Calculated properties

theta-aluminium oxide (space group C2/m), neutral Al monovacancy (4-fold site), O-rich case, periodic cell with 30 atoms
functional: MACE-MPA-0 (machine-learned potential)
E$_{form}$: 4.39 eV

Ge$_{2}$Si$_{5}$Sn$_{5}$ (space group P1), neutral Ge monovacancy (next to 2 Si and 2 Sn), 24-atom cell, chemical potentials of the pure elements
functional: DFT (PBEsol)
remark: doubtful
E$_{form}$: 1.52 eV

ZrPd$_{6}$Zn intermetallic (space group P4/mmm), neutral Zr monovacancy, 32-atom cell, chemical potentials of the pure elements
functional: r2SCAN meta-GGA
E$_{form}$: 5.13 eV

Sr$_{2}$AuIn$_{6}$ intermetallic (space group P-3), neutral Sr monovacancy, 27-atom cell, chemical potentials of the pure elements
functional: r2SCAN meta-GGA
E$_{form}$: 2.31 eV

As$_{2}$In$_{6}$NP$_{3}$ (space group Cm), neutral In monovacancy (site 1 of 6), 36-atom cell, chemical potentials of the pure elements
functional: PET-OMat-S (machine-learned potential)
E$_{form}$: 2.20 eV

ordered Mg$_{0.25}$Cd$_{0.375}$Zn$_{0.375}$O (space group Pm), neutral Zn on the Mg site (site 1 of 2), 32-atom cell, chemical potentials of the pure elements
functional: HSE06 hybrid DFT
E$_{form}$: 2.34 eV

VMo$_{6}$ intermetallic (space group R-3m), neutral vanadium monovacancy, Mo-rich case, periodic cell with 28 atoms
functional: MACE-MPA-0 (machine-learned potential)
E$_{form}$: 2.97 eV

AuAl$_{7}$ intermetallic (space group Fm-3m), neutral Au monovacancy, Au-rich case, periodic cell with 64 atoms
functional: r2SCAN meta-GGA
remark: doubtful
E$_{form}$: 1.49 eV

CaMg4Rh (space group Pmma), neutral O interstitial, 48-atom cell, from the pure elements
functional: rMS-RPBEl
remark: doubtful: it includes the strain energy of another functional's geometry
E$_{form}$: -4.14 eV

Ca$_{2}$Au$_{3}$Zn$_{6}$ intermetallic (space group P31m), neutral Au interstitial, 33-atom cell, chemical potentials of the pure elements
functional: DFT (PBEsol)
E$_{form}$: 0.00 eV

MoRu$_{4}$Al$_{3}$ intermetallic (space group P4/mmm), neutral Ru monovacancy, 32-atom cell, chemical potentials of the pure elements
functional: LAK
remark: doubtful: it includes the strain energy of another functional's geometry
E$_{form}$: 2.41 eV

BiSb$_{5}$Se$_{6}$Te$_{3}$ (space group P1), neutral Se monovacancy (site 4 of 6), 30-atom cell, chemical potentials of the pure elements
functional: r²SCAN+D3(BJ)
E$_{form}$: 1.64 eV

barium aluminum phosphide (Ba$_{5}$Al$_{5}$P) (space group P-6m2), neutral P monovacancy, 44-atom cell, chemical potentials of the pure elements
functional: DFT (PBEsol)
E$_{form}$: 2.42 eV

hafnium platinum nickel silicide (HfPt$_{2}$NiSi$_{4}$) (space group Pm), neutral Hf on the Ni site, 32-atom cell, chemical potentials of the pure elements
functional: DFT (PBEsol)
E$_{form}$: 0.66 eV

Y3PtAl3Si2 (space group P-62m), neutral Y vacancy, 27-atom cell, from the pure elements
functional: TM
remark: doubtful: it includes the strain energy of another functional's geometry
E$_{form}$: 3.46 eV

SnAl2O4 (space group Ama2), neutral Sn-on-Al antisite, 42-atom cell, from the pure elements
functional: DFT (PBEsol)
E$_{form}$: 5.36 eV

MgCu$_{3}$Zn$_{9}$ intermetallic (space group P-1), neutral Zn monovacancy (12-fold site), 26-atom cell, chemical potentials of the pure elements
functional: DFT (PBEsol)
E$_{form}$: 0.71 eV

lithium scandium niobium nitride (LiSc$_{2}$NbN$_{4}$) (space group Fmm2), neutral N monovacancy (next to 2 Li, 2 Nb and 2 Sc), 32-atom cell, chemical potentials of the pure elements
functional: r2SCAN meta-GGA
E$_{form}$: 2.68 eV

La8Rh3Co (space group R-3m), neutral Co-on-Rh antisite, 24-atom cell, from the pure elements
functional: DFT (PBEsol)
E$_{form}$: 1.29 eV

hexagonal H$_{3}$LaO$_{3}$, neutral H monovacancy, 28-atom cell, chemical potentials of the pure elements
functional: DFT (PBEsol)
E$_{form}$: 2.98 eV

As$_{2}$GaSe$_{3}$Y$_{6}$ (space group C2/m), neutral As on the Se site (site 1 of 2), 36-atom cell, chemical potentials of the pure elements
functional: DFT-LDA
remark: doubtful: it includes the strain energy of another functional's geometry
E$_{form}$: 0.71 eV

MgRhGa intermetallic (space group P31m), neutral Ga monovacancy, 27-atom cell, chemical potentials of the pure elements
functional: BLYP
remark: doubtful: it includes the strain energy of another functional's geometry
E$_{form}$: 0.64 eV

Ti$_{6}$GaSn$_{2}$ intermetallic (space group P31m), neutral C interstitial, 27-atom cell, chemical potentials of the pure elements
functional: DFT (PBEsol)
E$_{form}$: -0.52 eV

sodium yttrium silver selenide (NaY$_{2}$AgSe$_{4}$) (space group P2/m), neutral Se monovacancy (next to 1 Ag, 2 Na and 3 Y), 32-atom cell, chemical potentials of the pure elements
functional: HSE06 hybrid DFT
remark: doubtful: it includes the strain energy of another functional's geometry
E$_{form}$: 3.47 eV